Calculated properties

| compound | symmetry | theory | compression modulus [GPa] |
|---|---|---|---|
| ZrTa2Ru3 | P4/mmm | r2SCAN | 211 |
| Ba3Sn2As4 | P21/c | r2SCAN+rVV10 | 40 |
| Ho6Zn23 | Fm-3m | r2SCAN | 87 |
| Co8IrS8 | Fm-3m | r2SCAN | 125 |
| BIr4Mg8 | Fd-3m | r2SCAN | 96 |
| Ca8Sb6Sr | R-3 | r2SCAN+rVV10 | 34 |
| Sn2TeS6 | P-31m | r2SCAN+rVV10 | 33 |
| PtCu12Au3 | P4/mmm | r2SCAN | 169 |
| O4RhTa | Cmmm | r2SCAN | 254 |
| CTa2 | Pnnm | r2SCAN | 275 |
| CdPtSr | Pnma | r2SCAN | 67 |
| Mg7Sc3 | C2/m | r2SCAN | 46 |